{"formula": "bare Cu(111)", "case": "reaction MoO2Cl2 → MoO2Cl* + Cl* at a full inhibitor layer of pyridine (bound by pyridine → C5H4N* + ½ H2; 4.7 per nm²), less one molecule per cell,, 1.48 nm² cell, gas at 10 Pa", "xc": "transition-state theory on rev-vdW-DF2//r2SCAN+rVV10", "remark": "not checked against measurements; the inhibitors move aside, over an unknown barrier; with estimated vibrations", "Arrhenius activation energy of the reaction from the adsorbed state (400 °C) [eV]": 0.43, "log10 of the rate constant of the reaction from the adsorbed state in s⁻¹ (400 °C)": 10.0, "log10 of the reverse rate constant in s⁻¹ (400 °C)": 7.9, "log10 of the forward rate per site in s⁻¹, ignoring the reverse reaction (400 °C)": 4.0}
{"formula": "HfO2 (Pca2₁)", "case": "(001) film at +1% biaxial strain, uniform polarization reversal with the polar and spacer layers swapping roles", "xc": "DFT-PBEsol", "remark": "the same calculation in r2SCAN+rVV10 missed its lab check; real films switch at far lower fields", "intrinsic coercive field from the path's steepest slope (forward) [MV/cm]": 18.2, "intrinsic coercive field from the path's steepest slope (backward) [MV/cm]": 17.6}
{"formula": "low-density a-InGaZnO4 model with ρ = 5.53 g·cm⁻³", "case": "O atom (of those within 4 Å) whose 1s level changes most at an O vacancy holding one H (charge -1; with two electrons trapped on metals)", "xc": "DFT (r2SCAN)", "remark": "such values missed their lab check; a learned potential made the glass; some sites may ionize in a larger cell; some sites aren't minima in HSE06; some sites include a lasting rearrangement of the glass; most sites are probably less stable than at charge +1", "size of the quadrupole coupling C_Q of ¹⁷O (mean over the 3 sites where it's bonded to 1 In, 1 Ga and 2 Zn) [MHz]": 2.62}
{"formula": "polar o-HfO2 with 6.25% of the cations replaced by Mg and 3.12% of the O sites left vacant as compensation", "case": "(111) film at 0% biaxial strain, one quasi-random Hf30Mg2O62 cell, single domain, axis 1 the long one and 3 along the polarization as counted from fluorite", "xc": "DFT (LDA)", "remark": "not checked against measurements", "elastic constant C11 [GPa]": 384, "elastic constant C22 [GPa]": 393, "elastic constant C33 [GPa]": 399, "elastic constant C23 [GPa]": 138, "elastic constant C13 [GPa]": 126, "elastic constant C12 [GPa]": 157}
{"formula": "vapor-phase elimination of atomic Cl from MnCl3 to give MnCl2", "xc": "B2GP-PLYP-D3(BJ)//ωB97X-D3(BJ)", "remark": "not checked against measurements", "bond dissociation energy at 0 K [eV]": 1.48}
{"formula": "OH⁻-induced Si–O bond scission in Si(CH3)2(OH)–OSi(OH)3 (low-k OSG cluster model) in aqueous solution", "case": "3 further explicit waters, etchant at 1 mol/L, associative path", "xc": "LC-ωPBE-D3(BJ)/SMD//B3LYP-D4", "remark": "this method missed its lab check", "Gibbs energy of the reactant complex relative to the separated reactants (25 °C) [kJ/mol]": -19.0, "Gibbs energy of the first transition state relative to the separated reactants (Si-O forms, 25 °C) [kJ/mol]": 57.7, "Gibbs energy of the intermediate relative to the separated reactants (adduct, 25 °C) [kJ/mol]": 49.1, "Gibbs energy of the second transition state relative to the separated reactants (Si-O breaks, 25 °C) [kJ/mol]": 64.0, "Gibbs energy of the product complex relative to the separated reactants (25 °C) [kJ/mol]": 1.8}
{"formula": "added Hg atom in a-Pd78Cu6Si16", "case": "relaxed from the largest voids, mean over sites", "xc": "DFT (r2SCAN)", "remark": "this method missed its lab check; a learned potential made the glass; single hops understate the barrier to diffusion", "barrier of the easiest single hop [eV]": 0.70}
{"formula": "Li and Y co-doped wurtzite ZnO (4.17% and 4.17% of cation sites, respectively)", "case": "stress-free, one quasi-random Zn44Li2Y2O48 cell", "xc": "DFT (r2SCAN)", "remark": "not checked against measurements", "lattice constant a [Å]": 3.259, "lattice constant c [Å]": 5.201}
{"formula": "AlN(10-10) with 1 ML of NH2 on Al and 1 ML of H on N (1 ML = one per top-layer atom of that element)", "case": "surface N atom (bonded to 2 H and Al, and to Hf of the adsorbate; 0.1 Å above the adsorbate-free surface's top heavy atom; one of 2 alike) beside intact adsorbed HfCl4, coverage 1.08 per nm²", "xc": "r2SCAN+rVV10", "bond length N-H [Å]": 1.02, "bond length N-Al [Å]": 1.88, "bond length N-Hf (to the adsorbate) [Å]": 2.33}
{"formula": "zinc-blende InP", "sg": "F-43m", "case": "interstitial Ni, with the pure elements as reservoirs", "xc": "r2SCAN+rVV10 with HSE06 band edges", "remark": "a lower state may be missing; not checked against measurements", "formation energy with Fermi level in mid gap [eV]": 1.39, "most stable charge with Fermi level in mid gap [e]": 0.00}
{"formula": "bare rutile SnO2(110)", "case": "ordered monolayer of the thiol C4H10S (R-SH → RS* + H*, R = butyl, H* on a surface anion)", "xc": "rev-vdW-DF2", "remark": "not checked against measurements; sensitive to the slab's thickness; a small difference, which magnifies errors; at one density or more, the slab's gap closes, so charge may pass between its sides", "reaction energy per added molecule (on going from 3.11 to 4.66 per nm², negative if favourable) [eV]": -0.6}
{"formula": "Ni/Si-terminated NiSi(111) with one Si atom 4.9 Å below the surface replaced by Sb", "case": "axes b < a < c", "xc": "rev-vdW-DF2", "height of Sb above the clean surface's top atoms [Å]": -4.82, "displacement of Sb from the lattice site [Å]": 0.12, "distance from Sb to the nearest Ni [Å]": 2.45, "distance from Sb to the nearest Si [Å]": 2.81, "Bader charge of Sb [e]": 0.41, "largest displacement of a host atom [Å]": 0.27}
{"formula": "YAG (Y3Al5O12)", "sg": "Ia-3d, #230", "case": "B at an interstitial site (B(i))", "xc": "DD-RSH-CAM", "remark": "a lower state may be missing; a charge may not be stable; this method missed its lab check on levels", "emission width at 300 K (hole capture at charge 0) [eV]": 0.85}
{"formula": "reaction Ru(chd)(CO)* → Ru(chd)* + CO* on Al-terminated RuAl(100)", "case": "chd: 1,3-cyclohexadiene", "xc": "r2SCAN+rVV10//rev-vdW-DF2", "remark": "this method puts whole depositions too far uphill", "reaction energy (each species adsorbed separately) [eV]": 1.32}
{"formula": "one Mo atom inserted into a silicon-rich a-SiN:H network containing 13% hydrogen", "case": "mean over cells' lowest sites", "xc": "DFT (r2SCAN)", "remark": "not checked against measurements; the glass is a bond-switching model", "transition level above valence band (+2/+1) [eV]": 0.14, "transition level above valence band (+1/0) [eV]": 0.79}
{"formula": "α-Al2O3", "sg": "R-3c, #167", "case": "N at an interstitial site (N(i)), charge +1, spin 1, about C1 symmetry, nucleus: O with 4 Al at 1.87 to 1.99 Å, 2.47 Å from the atom with the most spin", "xc": "hybrid DFT (HSE06)", "remark": "a lower, rearranged state exists; the ground state is unsure", "principal ¹⁷O hyperfine value (smallest in size) [MHz]": -4.47, "principal ¹⁷O hyperfine value (middle in size) [MHz]": -4.54, "principal ¹⁷O hyperfine value (largest in size) [MHz]": -17.4, "core-polarization part of the isotropic ¹⁷O hyperfine coupling [MHz]": 3.16}
{"formula": "the reaction MoF2* → MoF* + F* on Mo(110) precovered with 10.7 C per nm²", "case": "1.12 nm² cell", "xc": "harmonic transition-state theory on RPBE//rev-vdW-DF2", "remark": "the surface itself rearranges; the layer rearranges into a higher form than its reference, and a lower one may exist; the layer has a lower arrangement that the search missed; may include a further rebuilding of the surface; the saddle is mainly another motion than the bond's breaking", "log10 of the forward rate constant in s⁻¹ (200 °C)": 10.3, "log10 of the forward rate constant in s⁻¹ (300 °C)": 10.7, "log10 of the forward rate constant in s⁻¹ (400 °C)": 11.1}
{"formula": "reaction SiCl* → Cl* + Si* on Si-terminated CoSi2(111)", "xc": "harmonic transition-state theory on RPBE//rev-vdW-DF2", "log10 of the forward rate constant in s⁻¹ (200 °C)": 3.3, "log10 of the forward rate constant in s⁻¹ (300 °C)": 5.0, "log10 of the forward rate constant in s⁻¹ (400 °C)": 6.2, "log10 of the backward rate constant in s⁻¹ (300 °C, per site at unit coverages)": 9.0}
{"formula": "diamond cubic Si", "sg": "Fd-3m", "case": "C on Si's site next to In on Si's site, charge -1, C3v symmetry, local vibrational mode: the 2nd highest of 2", "xc": "DFT (r2SCAN)", "harmonic wavenumber [cm-1]": 534, "harmonic wavenumber (64-site cell, one k-point) [cm-1]": 541}
{"formula": "the gas-phase reaction Mo(CO)5(CNMe) → Mo(CO)4(CNMe) + CO", "case": "CNMe: methyl isocyanide", "xc": "a collision-limit estimate on ωB97M(2)//PBE0-D3(BJ)", "remark": "not checked against measurements", "log10 of an upper bound on the high-pressure rate constant in s⁻¹ (200 °C)": 1.0, "log10 of an upper bound on the high-pressure rate constant in s⁻¹ (300 °C)": 4.2, "log10 of an upper bound on the high-pressure rate constant in s⁻¹ (400 °C)": 6.4}
{"formula": "amorphous SiO2 with 4.1 OH per nm²", "case": "inhibitor layer of 3-hexyne (bound by hexyne + H* → C6H11*), 1.45 nm² cell", "xc": "r2SCAN+rVV10", "remark": "this method missed its lab check on layers' densities and losses; one patch of a glass that a learned potential made; the slab has a lower form; this layer may not form", "reaction energy per added molecule (from 0 to 0.7 per nm²) [eV]": -1.68, "reaction energy per added molecule (from 0.7 to 1.4 per nm²) [eV]": -1.50, "reaction energy per added molecule (from 1.4 to 2.1 per nm²) [eV]": -1.55, "reaction energy per added molecule (from 2.1 to 2.8 per nm²) [eV]": -1.41, "reaction energy per added molecule (from 2.8 to 3.4 per nm²) [eV]": -1.17, "reaction energy per added molecule (from 3.4 to 4.1 per nm²) [eV]": -0.42}
{"formula": "gaseous In(tBu)3⁺", "case": "doublet, cation of: tris(tert-butyl)indium", "xc": "ωB97X-D3(BJ)", "shortest In-C distance (center to ligand) [Å]": 2.153, "longest In-C distance (center to ligand) [Å]": 2.542, "smallest C-In-C angle [degrees]": 108, "largest C-In-C angle [degrees]": 144}
{"formula": "SiF2CH3 adsorbed on Si-terminated IrSi(011) (axes b < a < c)", "xc": "optB88-vdW//rev-vdW-DF2", "remark": "the same calculation in rev-vdW-DF2 missed its lab check; some starts fell apart, so it may be short-lived", "formation energy (against CH4(g), SiH4(g), HF(g) and H2(g)) [eV]": -3.68}
{"formula": "the gas-phase reaction Hf(CH3O)3Cp + cyclo[OSiH2OSiH2] → Hf(OSiH2OSiH2(cyclo[CHCHCHCHCH]))(CH3O)3", "case": "second reactant: a molecular model of a siloxane ring of two Si; surface modeled: silica", "xc": "ωB97X-D3(BJ)", "reaction entropy at 298 K and 1 bar [J/(mol K)]": -152.7, "zero-point contribution to the reaction enthalpy [kJ/mol]": 1.5}